{"formula": "LiBaGe2", "sg": "Pnma, orthorhombic", "case": "r2SCAN structure, axes b < a < c", "xc": "r2SCAN+SOC", "Fermi velocity averaged over the Fermi surface [×10⁵ m/s]": 6.57}